LDA run on MgZnO2 (Pmc21), (010) surface, 17.0 Å film (remark: doubtful: it includes the strain energy of another functional's geometry) finished: γ_surf = 1.2 J/m^2
PET-OMat-S (machine-learned potential) run on Cd5S3SeTe (R3m), (11-20) surface, 6.4 Å film finished: γ_surf = 0.3 J/m^2
PET-OMAD-S (machine-learned potential) run on cubic BaPtAs, (001) facet, 6.7 Å film finished: γ_surf = 0.7 J/m^2
PBE run on Ni₃P₂Cl₂ (#12), (010) facet, 4.7 Å film finished: γ_surf = 0.4 J/m^2
r2SCAN run on chalcopyrite CdSnAs₂ (#122), (110) facet, 8.7 Å film finished: γ_surf = 0.6 J/m^2
PBE run on L12 Fe₃Ge, (111) facet, 10.5 Å film finished: γ_surf = 1.5 J/m^2
TPSS run on anti-CdCl2-type Cs₂O (#166), (112̄0) facet, 14.4 Å film (remark: doubtful: it includes the strain energy of another functional's geometry) finished: γ_surf = 0.1 J/m^2
r2SCAN run on tetragonal AgInSe₂, (110) facet, 8.8 Å film finished: γ_surf = 0.4 J/m^2
SevenNet-0 (machine-learned potential) run on B20 CoGe (P213), (001) surface, 11.6 Å film finished: γ_surf = 0.9 J/m^2
PET-OMAD-S (machine-learned potential) run on lutetium fluoride (LuF₃) (#164), (101̄0) facet, 10.1 Å film finished: γ_surf = 0.3 J/m^2
MACE-MPA-0 (machine-learned potential) run on niobium antimonide (Nb₅Sb₄) (#87), (001) facet, 5.4 Å film finished: γ_surf = 1.4 J/m^2
PBE run on platinum nickel silicide (PtNiSi₂) (#31), (100) facet, 5.2 Å film (remark: doubtful: it includes the strain energy of another functional's geometry) finished: γ_surf = 1.8 J/m^2